With ωB97M-V/C-PCM//B3LYP-D4, we obtain for the aqueous-phase reaction of NH2O⁻ with SiF3-SiH3 (Si cluster model) that breaks the Si-Si bond (3 additional explicit water molecules, 1 M etchant, associative mechanism) (remark: this method missed its lab check) a Gibbs energy change from the isolated reactants to the fourth transition state (silicon–oxygen bond formation) at 25 °C of -49.8 kJ/mol, a relative Gibbs energy of intermediate 4 (adduct, 25 °C, separated reactants taken as zero) of -72.6 kJ/mol, a Gibbs energy of the fifth transition state relative to the separated reactants (Si-Si breaks, 25 °C) of -45.3 kJ/mol, a Gibbs energy of the fifth intermediate relative to the separated reactants (with the bond broken and a new group on the center, 25 °C) of -71.8 kJ/mol, a ΔG_rel(TS6) vs. separated reactants, H transfer, 25 °C of -69.1 kJ/mol and a Gibbs free energy of the product complex relative to the separated reactants at 25 °C of -185.6 kJ/mol.
With r²SCAN-D4/SMD//B3LYP-D4, we obtain for HF2⁻-mediated Sn–O bond scission in the SnO2 model cluster Sn(OH)3-OSn(OH)3 in water (extra explicit waters: 6, etchant: 1 M, path: new group binds to the metal first) (remark: this method missed its lab check; no saddle was found, so a constrained structure stands in for it; includes the metal's uptake of water; the metal may hold too few waters; forms with a further bridge, which can be much lower, were left out) a Gibbs free energy change at 25 °C on going from the separated reactants to transition state 4 (breaking of the Sn-O bond) of -121.4 kJ/mol.
With r²SCAN-D4/SMD//B3LYP-D4, we obtain for the attack of HF on SiF3-OAl(OH)2(H2O) (a cluster representing aluminum silicate) that breaks the Si–O bond in water (3 additional explicit water molecules, 1 M etchant, associative mechanism) (remark: this method missed its lab check; in ωB97M-V/SMD it lies below a neighboring minimum, so is no barrier from that side; includes the metal's uptake of water; the metal may hold too few waters; forms with a further bridge, which can be much lower, were left out) a relative Gibbs energy of TS4 (hydrogen transfer, 25 °C, separated reactants taken as zero) of -34.9 kJ/mol.
Calculations on the aqueous cleavage of the Si-Ge bond of SiH2(GeH3)-GeH3 (a cluster model of SiGe) by HF2⁻ (6 further explicit waters, etchant at 1 mol/L, associative path) with PBE0-D3(BJ)/SMD//B3LYP-D4 (remark: this method missed its lab check; in ωB97M-V/SMD it lies below a neighboring minimum, so is no barrier from that side) yield a relative Gibbs energy of TS4 (hydrogen transfer, 25 °C, separated reactants taken as zero) of 75.2 kJ/mol.
With r²SCAN-D4/SMD//B3LYP-D4, we obtain for Si-O bond scission in SiF3-OAl(OH)2(H2O) (Al silicate cluster model) by aqueous F⁻ (3 additional explicit water molecules, 1 M etchant, associative mechanism) (remark: this method missed its lab check; in ωB97M-V/SMD it lies below a neighboring minimum, so is no barrier from that side; includes the metal's uptake of water; the metal may hold too few waters; forms with a further bridge, which can be much lower, were left out) a relative Gibbs energy of TS4 (hydrogen transfer, 25 °C, separated reactants taken as zero) of -37.4 kJ/mol.